DFT results

crystal	space group	theory	K_0 [GPa]
Zr15WO9N16	R3	r2SCAN	179
AgNiF6	P-1	r2SCAN+U+rVV10	51
Heusler Co2TiGe	-	r2SCAN	199
Tl4Al2SiTe2S5	P-1	r2SCAN	14